Calculated properties

## Pd5Sn7 (space group I4mm), -1.5% uniaxial strain along [100]
DFT (r2SCAN) results
volume per atom: 21 Å³ per atom

## LaHfRh2 (space group P4/mmm)
HISS results
remark: without LO-TO splitting
highest Γ-point phonon frequency: 178 1/cm

## rhombohedral Y3InS6 (space group R3)
MACE-MPA-0 (machine-learned potential) results
volume per atom: 25 Å³ per atom

## WZ gallium arsenide, (11-20) biaxial strain, ε = -0.5%
DFT (PBEsol) results
E(ε) − E(0): 0.630 meV per atom
mean in-plane stress (negative in compression): -0.763 GPa